First-principles data

According to GGA-PBE, β-trisilicon tetranitride (space group P6_3/m, hexagonal) (under uniaxial strain of -3% in the [1-100] direction, other dimensions fixed) has a harmonic mean of the directional hole effective masses of 1.001 m₀, a strain energy of 12.11 meV/atom and an applied uniaxial stress (σ > 0 for tension) of -12.20 GPa.
At the PBE0 level, tetragonal Ba2HfTiO6 (space group P4/mmm, tetragonal) (remark: doubtful: the cells may differ in a second way, such as a distortion that only some of them made, so their differences needn't come from the stated change) shows a computed E_gap of 4.6 eV. Experimentally, BaHf0.5Ti0.5O3 (alloy, amorphous) has an optical gap of 4.6 eV (film, direct allowed transition fit, spectroscopic ellipsometry).
According to GGA-PBEsol, Cs4SnGeCl12 (space group R-3m) has a min. optical phonon freq. at Γ (imag. as negative) of 26.57 cm-1, a ⟨ε∞⟩ of 2.985 and a n_avg (long-wavelength limit, mean over directions) of 1.728.
At the DFT-LDA level, YGa2AlO6 (space group Cm) (on the lattice of InGa2AlO6) shows a computed lowest direct bandgap of 3.224 eV.
According to MACE-MPA-0 (machine-learned potential), tetragonal Mn6AuGaC2 (space group P4/mmm, tetragonal) has an E_f of -0.1 eV per atom.
At the optB88-vdW level, trigonal PbSiP2 (space group P3m1, trigonal) shows a computed E_gap of 0.2 eV.
According to revPBE, zinc-blende CdTe (space group F-43m) (-1% uniaxial strain along [111]) has a computed E_gap of 0.8 eV. Experiment gives unstrained CdTe (F-43m) a band gap of 1.44 eV (298 K).
At the GFN1-xTB (tight binding) level, zinc-blende germanium carbide (space group F-43m, cubic) shows a cell volume per atom of 12 Å^3/atom.
According to GW (G0W0@PBE), PbSnSTe (space group R3m) has a computed E_gap of 0.5 eV.
At the GGA-PBE level, orthorhombic InAl3Sb4 (space group Amm2, orthorhombic) shows a cell volume per atom of 32 Å^3/atom.
According to HSE06@PBE, rhombohedral thallium arsenic selenide (Tl3AsSe3) (space group R3m, rhombohedral) has a computed lowest direct bandgap of 1.226 eV. In experiments on it, the band gap is 1.3 eV.
At the LAK level, Y3Sc4N7 (space group C2/m) (C2/m order with 43% unlike pairs) (remark: doubtful: it includes the strain energy of another functional's geometry) shows an E_f of -2.0 eV per atom.